Computed values

formula & space group & theory & electronic permittivity by r2SCAN \\
\hline
KLaP2Se6 & P21/c & r²SCAN & 6.08 \\